At the RPBE on r²SCAN geometries level, Co diffusion by exchange with a vacancy in CW (space group P-6m2, No. 187) (W-site substitutional–vacancy pair, vacancy also on the W site) (remark: not checked against measurements) shows a solute-vacancy binding energy (positive if they attract) of 0.30 eV.